Calculated properties

| Compound | Symmetry | Case | Method | Result |
|---|---|---|---|---|
| Hf2In4Ga intermetallic | P4/mbm | - | DFT-r2SCAN | density of states within about 0.4 eV of the Fermi level 0.453 states/eV per atom |
| Sc3HfCu2 intermetallic | P4/mmm | - | DFT (LDA) | density of states within about 0.4 eV of the Fermi level 1.047 states/eV per atom |
| hafnium germanide (Hf2Ge) | I4/mcm | hafnium-site iridium (Ir_Hf), site fraction 1/16 | DFT-HSE06 | density of states within about 0.4 eV of the Fermi level 0.383 states/eV per atom |
| LiMn3S4F2 | P-3m1 | Cl substituting for S (3-fold site), 1 in 12 | r²SCAN+rVV10 | density of states within about 0.4 eV of the Fermi level 0.324 states/eV per atom; spin polarisation near the Fermi level 95.77 %; net spin moment of the cell 37 μB; largest spin moment on one atom 4.316 μB |